First-principles data

Compound & Symmetry & System & Functional & Remark & Specific surface energy [J/m²] \\
\hline
LuAl4C3N & P3m1, trigonal & (0001) slab & DFT-r2SCAN & may be polar & 1.66 \\
OsPtAl2 & P4/mmm, tetragonal & (001) slab & DFT-r2SCAN & - & 2.50 \\
HfSn2SeS3 & Pnma, orthorhombic & (101) slab & r²SCAN+rVV10 & - & 0.33 \\
D022 titanium trialuminide & - & (110) slab & DFT-r2SCAN & - & 1.88 \\
tellurium(VI) oxide & R-3c, rhombohedral & (01-15) slab & DFT-r2SCAN & - & 1.56 \\
TiTaRe2 & P4/mmm, tetragonal & (101) slab & DFT-r2SCAN & - & 3.50 \\
FeNiPt & P3112, trigonal & (0001) slab & DFT-r2SCAN & - & 1.89 \\
K3Ta2As & Cmcm, orthorhombic & (010) slab & DFT-r2SCAN & - & 0.12 \\
InGeS & R-3m, rhombohedral & (0001) slab & r²SCAN+rVV10 & - & 0.13 \\
chalcopyrite cadmium germanium diarsenide & I-42d, tetragonal & (102) slab & r²SCAN+rVV10 & - & 0.72 \\
NiAs-type scandium monotelluride & - & (10-11) slab & DFT-PBEsol & - & 0.87 \\
Fe2TaGa & Fm-3m, cubic & (331) slab & DFT-r2SCAN & - & 2.40 \\
Ni4GaO8 & I-4m2, tetragonal & (110) slab & DFT-r2SCAN & - & 0.55 \\
In4GaN5 & Pna21 & (150) surface & r²SCAN+rVV10 & - & 1.70 \\
CdAsP & I212121, orthorhombic & (121) slab & DFT-r2SCAN & - & 0.59 \\
Cu2Mg5Cd3I18 & P321, trigonal & (10-12) slab & r²SCAN+rVV10 & perhaps lowered by a distortion & 0.16 \\
IrSb & P63/mmc & (21-30) surface & DFT-PBEsol & - & 1.22 \\
trifluoramine & P-3, trigonal & (20-21) slab & r²SCAN+rVV10 & perhaps lowered by a distortion & 0.06 \\
Ta3W4B2 & Cmmm, orthorhombic & (151) slab & DFT-r2SCAN & - & 3.68 \\
SrGe8O2 & P-3m1, trigonal & (01-13) slab & DFT-r2SCAN & may be polar & 1.08 \\
Y(O2)F & P-6m2, hexagonal & (11-22) slab & r²SCAN+rVV10 & - & 0.15 \\
CaAg2Si2 & I4/mmm & (101) surface & DFT-r2SCAN & - & 1.05 \\
TlBi2SbTe2I6 & C2, monoclinic & (20-1) slab & r²SCAN+rVV10 & - & 0.20 \\
Li3Zn2Sn4 & P63/mmc, hexagonal & (10-17) slab & DFT-r2SCAN & - & 0.71 \\
PbY4Si3O13 & P63, hexagonal & (0001) slab & DFT-r2SCAN & may be polar & 1.25 \\
Cs2ZrTe3 & Cmcm, orthorhombic & (111) slab & DFT-r2SCAN & - & 0.19 \\
ordered Sn0.875Ge0.125O2 & Immm, orthorhombic & (110) slab & DFT-r2SCAN & - & 1.38 \\
Ir3Ga3Ge4 & Im-3m, cubic & (100) slab & DFT-r2SCAN & - & 1.46 \\
Zn10PbSn & I41/amd, tetragonal & (110) slab & DFT-r2SCAN & - & 0.44 \\
GaSe2 & Pnnm, orthorhombic & (130) slab & r²SCAN+rVV10 & - & 0.33 \\
Na4Au2O & P4/nmm & (203) surface & DFT-r2SCAN & - & 0.41 \\
ZnIn2Ga2As4Te & R3m, rhombohedral & (11-20) slab & r²SCAN+rVV10 & - & 0.65 \\